First-principles data

Formula	Symmetry	System	Functional	Remark	Result
Cu<sub>3</sub>Pd<sub>8</sub>	C2/m	-	PBEsol	-	Debye temperature (elastic) 309.2 K
CaScSe<sub>2</sub> (11-20)	R-3m	slab thickness = 5.9 Å	r2SCAN	-	density of electronic states g(E) within roughly 0.2 eV on either side of the Fermi level 0.524 states/eV per atom
Al<sub>2</sub>BaPt	R3m	-	r2SCAN	-	density of electronic states g(E) within roughly 0.2 eV on either side of the Fermi level 0.705 states/eV per atom; average Fermi velocity 3.542 10⁵ m/s
GePdTi	P-62m	Nb substitutional on Pd, dopant: Nb, 11.1%	PBEsol	-	density of electronic states g(E) within roughly 0.4 eV on either side of the Fermi level 0.599 states/eV per atom
PdAuSb2	P-3m1	-	HSE06	doubtful: it includes the strain energy of another functional's geometry	formation energy -0.3 eV atom⁻¹
CrRh<sub>4</sub> (1 1 0)	I4/m	slab thickness = 8.4 Å	BLYP	-	density of electronic states g(E) within roughly 0.2 eV on either side of the Fermi level 1.506 states/eV per atom; spin polarisation of the electronic states near the Fermi level 21.09 %; max. atomic spin moment m<sub>s</sub> 1.936 μB
Ge<sub>6</sub>Os<sub>7</sub>Sc<sub>4</sub>	Im-3m	Mg substitutional on Sc, sublattice concentration 1/8	PBEsol	-	substitution energy E<sub>sub</sub> 2.1 eV
Au<sub>4</sub>Lu (1 0 1)	I4/m	slab thickness = 10.5 Å	LDA	-	density of electronic states g(E) within roughly 0.2 eV on either side of the Fermi level 0.381 states/eV per atom
InGa4PSb4	R3m	(11-20) surface, 6.4 Å film	r2SCAN+SOC	doubtful: it includes the strain energy of another functional's geometry	surface energy σ 0.5 J m-2
As<sub>2</sub>Ca<sub>2</sub>Ra (10-11)	P-3m1	slab thickness = 11.2 Å	HISS+SOC	doubtful: it includes the strain energy of another functional's geometry	surface energy σ 0.5 J m-2
IrNbTiV (1 1 0)	F-43m	slab thickness = 6.5 Å	PBEsol	-	surface energy σ 2.7 J m-2
TaNb3O8	Immm	(001) surface, 7.0 Å film	PBEsol	-	density of electronic states g(E) within roughly 0.2 eV on either side of the Fermi level 0.575 states/eV per atom